Computed values

formula; space group; case; method; remark; result
monoclinic (P21/c) ZrO2 with In on 12.5% of the cation sites and Ta on 12.5% of the cation sites; -; stress-free, one quasi-random Zr24In4Ta4O64 cell; HSE06 on r2SCAN+rVV10 geometries; not checked against measurements; "HOMO offset relative to the polar orthorhombic Pca2_1 phase, with levels aligned at the anions -0.01 eV; conduction band edge relative to that of the polar Pca21 phase, with levels aligned at the anions -0.29 eV"
NbIr; Pmma; r2SCAN-relaxed structure, b < c < a; DFT-HSE06; -; "ballistic conductance per unit area across the (001) plane 0.772 ×10¹⁵ S/m²; ballistic conductance per unit area across the (100) plane 0.660 ×10¹⁵ S/m²; ballistic conductance per unit area across the (010) plane 0.941 ×10¹⁵ S/m²; ballistic conductance per unit area across the (110) plane 0.950 ×10¹⁵ S/m²; ballistic conductance per unit area across the (101) plane 0.782 ×10¹⁵ S/m²; ballistic conductance per unit area across the (011) plane 0.971 ×10¹⁵ S/m²"
polar orthorhombic (Pca21) Hf0.5Zr0.5O2 with Ca on 3.12% of the cation sites and compensating vacancies on 1.56% of the O sites; -; (001) film at +3% biaxial strain, one quasi-random Zr16Hf15CaO63 cell, uniform polarization reversal with oxygen crossing the cation planes, through Pbcm; r2SCAN+rVV10; "this method missed its lab check; real films switch at far lower fields"; "intrinsic Ec from the steepest slope of the path (forward) 15.7 MV/cm; Ec (intrinsic, max. path slope, backward) 15.6 MV/cm"
AlN (wurtzite), Ca content 4.17% and Si content 4.17% of cation sites; -; stress-free, single Al44Ca2Si2N48 special quasirandom structure, collective polarization reversal through the hexagonal-BN-like intermediate; DFT-PBEsol; not checked against measurements; "activation barrier for ferroelectric switching 210.3 meV per formula unit; energy of the switched state relative to the initial state, with the dopant sites unchanged 2.5 meV per formula unit; ferroelectric polarization Ps along c, half of the total reversal 2P_s 132.5 μC/cm2"
La3Pd5Si; Imma; r2SCAN structure, axes a < c < b; DFT-r2SCAN; -; average Fermi velocity 3.30 ×10⁵ m/s
additional copper atom in the amorphous La2Hf2O7 matrix; -; charge state -1, EF at midgap, averaged over the lowest-energy site of each cell; DD-PBE0 on r2SCAN geometries; "not checked against measurements; a learned potential made the glass"; insertion energy relative to an isolated Cu atom -0.01 eV
AlN(0001), with NH2 on three in four of the top Al atoms and NH3 on the rest; -; reaction N-H* + Ru(C6H6)(chd) → N-Ru(C6H6)(chd·H)* (Ru(C6H6)(chd) = (benzene)(1,3-cyclohexadiene)ruthenium), 1.00 nm² cell; HSE06-D3(BJ)//r2SCAN+rVV10; "not checked against measurements; includes a surface proton's move; the polar slab has an unscreened field"; annealed-surface reaction energy, separated reactants to adsorbed products 0.68 eV
[CdF4]2- in aqueous media; -; tetrahedral shape, 2S + 1 = 1; ωB97M-V/SMD//B3LYP-D4 with no outer waters; -; "q_IAO(Cd) 1.61 e; mean IAO charge of the coordinated fluorine atoms -0.90 e"